{"compound": "interstitial O near the interfaces of the Si(001)/SiO2/ZrO2 stack", "system": "1.5 Å into the amorphous SiO2 from interface 3, the second interface of SiO2 with ZrO2, bonded to 1 O + 1 Si at charge 0, bonded to 2 Si at charge -2, Fermi level at the VBM of Si, against O2 molecules", "method": "HSE06 hybrid DFT", "remark": "one site in one model; not checked against measurements", "formation energy (charge 0) [eV]": 0.95}
{"compound": "subsurface interstitial F under the stepped Ir(211) surface", "system": "the most weakly bound atom of an adsorbed layer of 5.5 F atoms/nm² (4 per cell), with the others left on the surface, most stable site up to 2.15 Å deep", "method": "rev-vdW-DF2", "remark": "a host atom moved far off its site; metastable, as a structure with a displaced host atom lies lower", "height of F above the clean surface's top atoms [Å]": -2.01, "distance from F to the nearest Ir [Å]": 2.08, "distance from F to the nearest other F of the layer [Å]": 5.18, "Bader charge of F [e]": -0.61}